Calculated properties

Crystal & Symmetry & Case & Method & Remark & Result \\
\hline
α-Al₂O₃ & - & Re_Al, charge +1, spin 3/2, about C3 symmetry, nucleus: O with 3 Al at 1.88 to 2.07 Å and 1 Re at 2.02 Å, 2.02 Å from the atom with the most spin, mean of 3 alike & HSE & - & isotropic hyperfine interaction with the oxygen-17 nucleus -1.42 MHz; A_dip(¹⁷O) (A∥ = A_iso + 2A_dip) 2.23 MHz; e²qQ/h for ¹⁷O 2.85 MHz; EFG asymmetry parameter η 0.65; site spin magnetisation (Voronoi-cell integration) 0.081 electrons; p-projected spin magnetization within the atom's PAW sphere 0.031 electrons \\
initially bare monoclinic ZrO2(-111), then modified (O replaced by 2 F: 0.8 per nm²) & - & recoil ejection of F from the surface, kick along the outward normal to the F atom, which has 2 F-Zr bonds to the surface and lies 0.18 Å below the highest atom, 1.33 nm² cell at 0 K, one trajectory after a recoil of 8.194 eV & r2SCAN molecular dynamics & the fragment may still share charge with the slab where its flight was stopped & maximum restoring force on the F atom 2.84 eV/Å; displacement of F along the outward surface normal at the maximum restoring force 0.81 Å; θ_exit (from the surface normal, as the F comes clear) 13 deg; lateral kinetic energy of the F atom as it clears the surface 0.11 eV; kinetic energy of the substrate when F clears the surface 0.33 eV; maximum substrate atom displacement at the moment of F escape 0.32 Å \\
amorphous Ga-Zn mixed oxide with a molar Ga-to-Zn ratio of 1:5 & - & O atom (bonded to 2 Ga and 1 Zn; 2.99 Å from the defect) at an O vacancy (charge +2; the missing O was bonded to 2 Ga and 1 Zn; nearest metals Zn at 2.3 Å, Ga at 2.9 Å, Ga at 2.9 Å, Zn at 3.0 Å and Zn at 3.2 Å) & r²SCAN & not checked against measurements; a learned potential made the glass; includes a lasting rearrangement of the glass; without the cell's charged background, about 0.2 eV higher per unit of positive charge; with the core hole its sign may differ & initial-state O 1s core-level binding energy shift relative to the O average in the defect-free film 0.54 eV; O 1s BE shift (initial state only, same atom, defective minus pristine) 0.22 eV \\
cubic ZnS & - & S_Zn, charge state 0 & r²SCAN & - & Bader charge on a single Zn atom at 3.8 Å from the defect centre 0.94 e; Zn Bader charge (mean of 3 atoms, 3.9 Å from defect centre) 0.94 e; Bader charge on a single Zn atom at 4.1 Å from the defect centre 0.94 e; Bader charge on a single Zn atom at 4.4 Å from the defect centre 0.93 e; Zn Bader charge (mean of 2 atoms, 4.5 Å from defect centre) 0.93 e \\
fluorine ingress at the Ni/Si-terminated (111) face of NiSi & - & lattice setting b < a < c, most weakly held atom of the F overlayer at 5.2 × 10¹⁴ atoms/cm² (4 per cell), the remaining atoms left on the surface, initial state the most stable surface site, final state the most stable site at depth ≤ 2.15 Å & RPBE on rescaled rev-vdW-DF2 geometries & not checked against measurements; a whole plane shifted sideways, so it may depend on the slab's size; the saddle leads to a state with another adatom moved & overall electronic energy barrier (w/o ZPVE) 4.23 eV \\
c-Si & - & Siᵢ-Au_Si associate, total spin moment of 0 μB in the +1 charge state and 1 μB in the 0 charge state & DD-r2SCAN & it has rearranged away from the named sites; one charge is never the lowest (negative U) & (+1/0) thermodynamic transition level above the valence band edge 0.95 eV; (+1/0) thermodynamic transition level below the conduction band edge 0.20 eV \\
beta-Ga2O3 & C2/m & Fe on Ga's site next to Zr on Ga's site, charge +1, spin 5/2, on the Ga site with 6 O at a mean 2.00 Å and the Ga site with 6 O at a mean 2.00 Å, about C1 symmetry, nucleus: Zr with 6 O at 2.01 to 2.17 Å, part of the defect, 3.13 Å from the atom with the most spin & HSE & hardly checked against measurements for such a metal; the isotropic part is numerically unsure by about 3 MHz; the isotropic part lacks core polarization & ⁹¹Zr hyperfine interaction tensor eigenvalue closest to zero -0.89 MHz; zirconium-91 principal hyperfine coupling (intermediate in magnitude) -1.15 MHz; largest-magnitude principal value of the ⁹¹Zr hyperfine tensor -1.67 MHz \\
solid Hg(C12H28NP2Se2)2 (C12H28NP2Se2 has SMILES CC(C)P(=[Se])(N=P([Se-])(C(C)C)C(C)C)C(C)C) & - & molecular crystal, space group P-1, 2 formula units per primitive cell & r2SCAN-D4//rev-vdW-DF2 & the same calculation in rev-vdW-DF2 missed its lab check on differences between like compounds & static sublimation energy without vibrational contributions 192.8 kJ mol⁻¹; Δ_subH at 298 K (approximated by static Δ_subE − 2RT) 187.8 kJ mol⁻¹; change in D4 dispersion energy on sublimation (static, gas minus crystal) 131.5 kJ mol⁻¹ \\
fully OH-capped 4H-SiC(0001) surface, one OH per topmost Si & - & ordered monolayer of the aminosilane C12H29NSi (O-H* + R-SiMe2(NMe2) → O-SiMe2R* + HNMe2, R = octyl) & optB88-vdW on rev-vdW-DF2 geometries & not checked against measurements; on the hexagonally stacked one of this polytype's two terraces; a small difference, which magnifies errors & reaction energy ΔE_r per molecule inserted into the monolayer (from 2.04 to 2.44 molecules/nm², negative if downhill) 0.4 eV; reaction energy ΔE_r per molecule inserted into the monolayer (from 2.44 to 3.05 molecules/nm², negative if downhill) -1.5 eV \\
hydroxylated ZnO(101̄0) surface of wurtzite with 3.0 terminal OH, 3.0 bridging OH and 3.0 H₂O molecules per nm² & - & Al atom (in AlCl2; bonded to 2 Cl, and to 2 O of the surface) of the adsorbed product of the step O-H* + AlCl3 → O-AlCl2* + HCl, surface coverage 0.75 nm⁻² & r2SCAN ΔSCF on r2SCAN+rVV10 geometries & not checked against measurements; the product may have lower forms & Al 2p3/2 chemical shift referenced to the aluminum atom bonded to 3 Cl in the free AlCl₃ molecule -3.42 eV; initial-state term of ΔE_B(Al 2p3/2) relative to Al attached to 3 Cl in AlCl₃ gas -2.22 eV; core-hole screening part of the Al 2p3/2 CLS relative to Al coordinated to 3 Cl in an isolated AlCl₃ molecule -1.20 eV \\
MgZnSe2 & P-4m2 & Cl on Se's site, an ordered alloy, with the pure elements as reservoirs & HSE & not checked against measurements & defect formation energy with E_F halfway between the VBM and CBM -0.41 eV; most stable charge state with the Fermi level at midgap 1 e; E_f(q = +1, E_F = E_VBM) -1.88 eV \\
adsorbate-free hexagonal La₂O₃(0001) & - & surface O atom (bonded to H and 3 La; 0.5 Å above the adsorbate-free surface's top heavy atom) beside reacted EtSH (split into C2H5S (on La) and H (on O)), surface coverage 0.83 nm⁻² & PBEsol ΔSCF on r2SCAN+rVV10 geometries & its lab check passed, but had no case like this; the substrate's O line converged slowly; other products may be lower; a little less sure, as it converged slowly & ΔE_B(O 1s) relative to the substrate line 2.65 eV \\
HfO₂:Er (Pca2₁, 6.25% cation-site substitution, 1.56% of O sites vacant for charge balance) & - & (111) thin film, in-plane biaxial strain -2%, one Hf₃₀Er₂O₆₃ quasirandom supercell, homogeneous ferroelectric switching with the path passing through the tetragonal polymorph & GGA-PBEsol & not checked against measurements & energy barrier for polarization reversal 51.5 meV per formula unit; total energy change on polarization reversal with the dopant configuration frozen 16.4 meV per formula unit; c-axis spontaneous polarization, half the polarization change on switching 52.8 μC cm⁻² \\
the gas-phase dissociative electron attachment e⁻ + Hf(GeH3)Cl3 → Hf(GeH3)Cl2⁻ + Cl & - & - & CCSD(T)//ωB97X-D3(BJ) & not checked against measurements; a ground state's spin is unsure & thermodynamic threshold energy at 0 K 3.97 eV \\
a C dangling bond (backed by three Si) near the interface of SiO2 on the polar faces of 4H-SiC (model 2) & - & 0.8 Å into the 4H-SiC from interface 2, the C face, (000-1), of 4H-SiC against SiO2, total charge 0, reaction: C• + H2 → C-H + H & HISS & one path at one site in one model; the start is hardly a minimum; the same calculation in HSE06 missed its lab check & IS energy referenced to the separated reactants, neutral dangling bond and gas-phase H₂ 0.88 eV \\
Ru(0001) with no preadsorbed species & - & band of the rock of CH3 bonded to C (mixed with the antisymmetric N-C stretch of CH bonded to two C and N; the highest in wavenumber of 5 such; 2 modes per cell) at the reacting site after the step SiH3(NiPr2) → SiH3* + NiPr2*, A_cell = 1.0 nm² & GGA-PBEsol & such values missed their lab check in r2SCAN+rVV10; the product may have lower forms & harmonic vibrational frequency (intensity-weighted average) 1143 cm^-1 \\
bare anatase TiO2(101) & - & O atom (bonded to C, and to Ti of the surface; one of 2 alike) of intact adsorbed Mo(CO)6, coverage 0.86 per nm² & PBEsol ΔSCF on r2SCAN+rVV10 geometries & its lab check passed, but had no case like this & O 1s binding energy (referenced to the vacuum level of the adsorbate-free surface, calibrated to one measured line) 539.39 eV; ΔE_B(O 1s) relative to the substrate line 3.72 eV \\
GaN (P63mc) with Hg on 2.78% of the Ga sites (1.2×10²¹ cm⁻³) & - & periodic array of neutral dopants, at the undoped r2SCAN lattice, no spin-orbit coupling & r²SCAN & not checked against measurements; its carriers are neither clearly free nor bound & mag. moment/dopant 1 μ_B; Hg local moment 0.08 μ_B; contribution of Hg's neighbours to the magnetic moment 0.47 μ_B \\
subsurface interstitial C under the Al-terminated θ-CuAl2(001) surface & - & 1.4 C atoms/nm², most stable site 2.15 to 5 Å deep & RPBE on rescaled rev-vdW-DF2 geometries & the same calculation in rev-vdW-DF2 missed its lab check on pure metals & C absorption energy relative to CH₄(g) − 2 H₂(g) (negative if exothermic) 2.93 eV; E_rel with respect to C_ads 0.53 eV \\
oxygen-transfer redox reaction CuI(g) + N₂O(g) → CuOI(g) + N₂(g) & - & - & r2SCAN-D4//ωB97X-D3(BJ) & the same calculation in ωB97M-V missed its lab check on activation energies; a far lower saddle may exist & H(TS) − H(separated reactants) at 298 K for triplet step 1 of 2 114.4 kJ mol⁻¹ \\
Ir(111) with no preadsorbed species & - & band of the umbrella of CH3 bonded to Ir (one mode per cell) at the reacting site after the step GaMe3 → GaMe2* + Me*, A_cell = 1.0 nm² & r2SCAN+rVV10 & not checked against measurements; the product may have lower forms & out-of-plane IR intensity per cell 0.0 km/mol \\
amorphous multicomponent oxide with In, Ga and Zn cations in a mole ratio of 4:1:1 & - & O atom (bonded to 1 In, 1 Ga and 1 Zn; 3.75 Å from the defect) at an O vacancy (charge +2; the missing O was bonded to 2 In, 1 Ga and 1 Zn; nearest metals Zn at 2.2 Å, Ga at 2.3 Å, In at 2.5 Å, In at 2.5 Å and Ga at 3.2 Å) & HSE06 on r2SCAN geometries & such values missed their lab check; a learned potential made the glass; includes a lasting rearrangement of the glass & ¹⁷O C_Q 5.31 MHz \\
bare (101̄0) surface of AlN & - & ordered monolayer of the thiol C6H6S (R-SH → RS* + H*, R = phenyl, H* on a surface anion), 2-molecule cell, 4.32 molecules/nm² & rev-vdW-DF2 & this kind of calculation missed its lab check; such tilts were far too large & mean tilt angle θ of the tails relative to the surface normal 37 deg \\
gaseous Pt(vtms)(CO)2 & - & name: dicarbonyl(vinyltrimethylsilane)platinum & binary-encounter-Bethe (BEB) theory on G0W0 levels//ωB97X-D3(BJ) & not checked against measurements & peak value of the total electron ionisation cross-section Q_ion 31.6 Å²; position of the maximum in the electron ionisation cross-section 74 eV \\
α-cristobalite SiO₂(101) slab bearing 4.9 single silanols (≡Si-OH) per square nanometer of surface & - & band of the Si-O stretch of OH bonded to Si (mixed with the bend of OH bonded to Si; motion of the slab's own bonds; the higher in wavenumber of 2 such; 5 modes per cell) at the reacting site before the step B-O-H* + HfCl4 → B-O-HfCl3* + HCl (earlier: BCl3 binds at O-H and loses Cl as HCl, then H2O replaces the grafted group's Cl with OH, releasing HCl (twice)), A_cell = 1.6 nm² & GGA-PBEsol & such values missed their lab check in r2SCAN+rVV10 & harmonic vibrational frequency (intensity-weighted average) 945 cm^-1 \\
the first intermediate in the aqueous cleavage of the Ta-O bond of TaO(OH)2-OTaO(OH)2 (a cluster model of Ta2O5) by H3PO4 & - & 2 further explicit waters, etchant at 1 mol/L, a path on which the metal first binds the new group; at this point: with the bond whole and a new group other than water on the metal & ωB97M-V/SMD//B3LYP-D4 & - & Wiberg bond order between the central Ta and the leaving O 0.60; intrinsic atomic orbital (IAO) charge on the Ta center 1.98 e; intrinsic atomic orbital (IAO) charge of the departing oxygen -0.79 e \\
o-HfO₂ & Pca2₁ & W_Hf, charge +1, spin 1/2, about C1 symmetry, nucleus: Hf with 7 O at 2.03 to 2.30 Å, 3.93 Å from the atom with the most spin & HSE & the electron may be partly the host's own & site spin magnetisation (Voronoi-cell integration) 0.005 electrons; atomic d spin population ρ_d (PAW sphere) 0.004 electrons \\
reaction Sc(CH3NCH2)(N(CH3)2)2* → Sc(N(CH3)2)2* + CH3NCH2* on Sc/Si-terminated ScSi(010) (axes c < a < b) & - & - & optB88-vdW//rev-vdW-DF2 & this method puts whole depositions too far uphill & reaction energy at infinite separation of the adsorbed species 1.65 eV \\
Co & P6₃/mmc & [1̄21̄0]-oriented step edge, as found on vicinal surfaces inclined toward (0001), on the (101̄1) face, monolayer-high step on the unreconstructed (101̄2) vicinal surface, 5.5 Å wide terraces with closely spaced top two planes, PBEsol minimum-energy edge termination with 7-fold coordinated Co as its least coordinated atom & GGA-PBEsol & the same calculation in r2SCAN+rVV10 missed its lab check; depends on the convention for the terraces' area, here their perpendicular projection & formation energy per step-edge period 255 meV; step line energy 104.0 meV/Å \\
Re_Ni substitutional defect in amorphous Ni₅₀Ta₅₀ & - & mean across local environments, one per site & PBEsol on r2SCAN geometries & not checked against measurements; a learned potential made the glass; only 2 sites gave a value & substitutional formation energy referenced to bulk Re and bulk Ni 0.70 eV \\
aqueous GeH₂(OH)-SiH₃ + HF + H₃O⁺ reaction (Ge–Si cleavage, SiGe cluster model) & - & 3 additional explicit water molecules, 1 M preassociated etchant, direct pathway without adduct formation & ωB97M-V/SMD//B3LYP-D4 & this method missed its lab check & relative electronic energy of the TS (Ge-F formation, Ge-Si cleavage, 3 H transfers) vs. separated reactants 110.4 kJ mol⁻¹; electronic energy of the exit-channel complex relative to the separated-reactant asymptote -75.6 kJ mol⁻¹ \\
amorphous multicomponent oxide with In, Ga and Zn cations in a mole ratio of 2:1:3 & - & O atom (bonded to 1 In and 3 Zn; 2.50 Å from the defect) at interstitial H (charge -1; as a hydroxyl; nearest metals Zn at 2.3 Å, In at 2.5 Å, Zn at 2.6 Å, In at 2.8 Å and In at 2.8 Å) & HSE06 on r2SCAN geometries & such values missed their lab check; a learned potential made the glass; it may ionize in a larger cell; metals trap two of the electrons, and in HSE06 such forms are almost never as stable as charge +1 & ¹⁷O C_Q 2.63 MHz \\